First-principles data

compound	space group	functional	shear modulus [GPa]	tensile modulus [GPa]
LaCo2Ge2	No. 139	r2SCAN	65	160
LaCu4Si2	No. 65	r2SCAN	65.9	167
Cr5B3	No. 140	r2SCAN	214	523
NbW3B4	No. 123	r2SCAN	182	453